Simulation summary

Task: estimate the r2SCAN result for a neutral V_Au center in BaPd2Au4 (I4/mmm) (28-atom cell).
Answer: mean outward shift of the defect site's first shell of neighbours -0.021 Å and largest shift of a host atom 0.500 Å

Task: estimate the r2SCAN+D3(BJ) result for a neutral S vacancy (next to 1 Ta and 2 Ti) in TiSnTaS6 (Cm) (27-atom cell).
Answer: mean outward shift of the defect site's first shell of neighbours 0.393 Å and largest shift of a host atom 0.467 Å

Q: What does r2SCAN give for a neutral V_O center (site 2 of 3) in MgZn6O7 (R3) (28-atom cell)?
A: The mean outward shift of the defect site's first shell of neighbours is -0.159 Å and the largest shift of a host atom is 0.250 Å.

Task: estimate the r2SCAN result for a neutral O vacancy (site 4 of 4) in MgSiO3 (Imm2) (30-atom cell).
Answer: mean outward shift of the defect site's first shell of neighbours -0.079 Å and largest shift of a host atom 0.173 Å